First-principles data

HSE06 predicts that Li3CuF6 (R-3) has a magnetization M of 0.20 Bohr magnetons per atom.